First-principles data

Crystal; Case; Method; Remark; Result
the reaction Ru(CH3C(O)CHC(CH2)O)(acac)2* → Ru(acac)2* + CH3C(O)CHC(CH2)O* on Al/Ru-terminated RuAl(110); acac: acetylacetonate; harmonic transition-state theory on rev-vdW-DF2; "this method missed its lab check on barriers; a much lower path may exist; the saddle is mainly another motion than the bond's breaking"; "log₁₀ of the forward rate constant k_f (s⁻¹) at 200 °C 0.6; log₁₀ of the forward rate constant k_f (s⁻¹) at 300 °C 2.6; log₁₀ of the forward rate constant k_f (s⁻¹) at 400 °C 4.1; base-10 logarithm of the per-site reverse rate constant in s⁻¹ at 300 °C and unit coverages -2.8"
the reaction Ni(dmap)2* → Ni(dmap)* + dmap* on Al/Ni-terminated NiAl(110) precovered with 12.2 Al per nm²; 1.64 nm² cell, dmap: 1-dimethylamino-2-propoxide; harmonic transition-state theory on rev-vdW-DF2; "this method missed its lab check on clean surfaces' barriers; the saddle is mainly another motion than the bond's breaking; may be too fast, as any rise to the separated fragments isn't counted; DFT didn't follow the whole path; further bonds break past the saddle"; "log₁₀ of the forward rate constant k_f (s⁻¹) at 200 °C 11.8; log₁₀ of the forward rate constant k_f (s⁻¹) at 300 °C 12.0; log₁₀ of the forward rate constant k_f (s⁻¹) at 400 °C 12.1; log10 of the reaction probability per gas-surface collision at 300 °C 0.0"
the reaction N2H4* → NH2NH* + H* on Ir(211) precovered with 12.8 F per nm²; 1.09 nm² cell; harmonic transition-state theory on r2SCAN+rVV10//rev-vdW-DF2; "the same calculation in rev-vdW-DF2 missed its lab check on clean surfaces' barriers; the layer rearranges into a higher form than its reference, and a lower one may exist"; "log₁₀ of the forward rate constant k_f (s⁻¹) at 200 °C -4.7; log₁₀ of the forward rate constant k_f (s⁻¹) at 300 °C -1.6; log₁₀ of the forward rate constant k_f (s⁻¹) at 400 °C 0.7"
the reaction Rh(EtCp)(cod)* + O* → Rh(EtCp)* + cyclo[CH(O)CH2CH2CHCHCH2CH2CH]* on Rh(211) precovered with 7.9 O per nm²; 1.78 nm² cell, cod: 1,5-cyclooctadiene; harmonic transition-state theory on optB88-vdW//rev-vdW-DF2; "the same calculation in rev-vdW-DF2 missed its lab check on clean surfaces' barriers; the layer rearranges into a higher form than its reference, and a lower one may exist; the barrier may be too high, as the path starts above the reactants' lowest state; only an estimate, as no saddle converged; may be too fast, as any rise to the separated fragments isn't counted"; "base-10 logarithm of the per-site forward rate constant in s⁻¹ at 200 °C and unit coverages -9.6; base-10 logarithm of the per-site forward rate constant in s⁻¹ at 300 °C and unit coverages -5.5; base-10 logarithm of the per-site forward rate constant in s⁻¹ at 400 °C and unit coverages -2.5"